DFT results

Formula; System; Method; Remark; Quadrupole coupling C_Q of ⁶⁷Zn [MHz]; Field-gradient asymmetry η
amorphous InGaZnO4 quenched at 3 K/ps; "Zn atom (bonded to 4 O; to 5 O without the defect; 2.49 Å from the defect) at an O vacancy holding two H (charge +2; as one H on metal and a hydroxyl; the missing O was bonded to 1 In, 1 Ga and 2 Zn; nearest metals Ga at 1.9 Å, Zn at 2.1 Å, Zn at 2.5 Å, In at 2.6 Å and Ga at 3.5 Å)"; DFT-r2SCAN; "such values missed their lab check; a learned potential made the glass; includes a lasting rearrangement of the glass"; 25.9; 0.87